First-principles data

Compound; Space group; Case; Method; Remark; a_iso(⁷³Ge) [MHz]; Anisotropic ⁷³Ge hyperfine coupling constant b (A∥ = a + 2b) [MHz]
rutile germanium oxide; -; Tc_Ge, charge 0, spin 3/2, about D2h symmetry, nucleus: Ge with 6 O at 1.86 to 1.91 Å, 3.46 Å from the atom with the most spin, mean of 4 alike; PBEsol on HSE06 geometries; the isotropic part lacks core polarization; -2.70; -0.14
diamond-cubic germanium; Fd-3m, no. 227; Ti_i, at the measured lattice, charge +2, spin 1, about C3v symmetry, nucleus: Ge with 4 Ge at 2.44 to 2.45 Å, 5.02 Å from the atom with the most spin, mean of 3 alike; DD-PBE0 on HSE06 geometries; the isotropic part lacks core polarization; -8.06; -0.11
zinc-blende GeSi; -; Sn_Ge–V_Si center, an ordered alloy, charge +1, spin 1/2, about Cs symmetry, nucleus: Ge with 3 Si at 2.40 to 2.43 Å, with the most spin; HSE; "sensitive to the k-mesh; the isotropic part lacks core polarization"; -119; -15.2